Within vdW-DF2, W(110) with adsorbed SiH3 and no other surface species or termination layer (coverage 0.88 per nm², intact) (remark: partly dissociated, with a bond stretched by over 18%) is found to have a shortest bond from adsorbate Si to surface W of 2.54 Å.